{"compound": "interfacial diffusion of Th along the Ti-terminated Ir(111)–TiN(111) coincidence boundary", "system": "matched at 16:13 surface cells, rotated by 13.9°, TiN strained by 0.8% and 0.8%", "method": "PBEsol", "remark": "the same calculation in r2SCAN missed its lab check; an idealized interface", "energy of the substitutional Th above the most stable state of Th there [eV]": 0.00, "energy of the pair of substitutional Th and a vacancy on Ir sites above the most stable state of Th there [eV]": 0.32}